Computed values

## Y-substituted polar orthorhombic Hf0.5Zr0.5O2 with Y on 6.25% of cation sites and 1.56% of the O sites vacant to compensate it, (111) film with ε_xx = ε_yy = -2% in the film plane, one Hf15Zr15Y2O63 SQS supercell, all polar units switched together via the tetragonal phase
r2SCAN+rVV10 results
remark: this method missed its lab check; real films switch at far lower fields
intrinsic E_c from the steepest slope of the path (forward): 8.4 MV/cm
intrinsic E_c from the steepest slope of the path (backward): 7.6 MV/cm

## Ga-substituted polar orthorhombic Hf0.5Zr0.5O2 with Ga on 18.8% of cation sites and 4.69% of the O sites vacant to compensate it, cell relaxed to zero stress, single Hf13Zr13Ga6O61 SQS, all units switched together through Pbcm, oxygen penetrating the cation planes
DFT (LDA) results
remark: the same calculation in r2SCAN+rVV10 missed its lab check; real films switch at far lower fields
intrinsic E_c from the steepest slope of the path (forward): 14.8 MV/cm
intrinsic E_c from the steepest slope of the path (backward): 17.3 MV/cm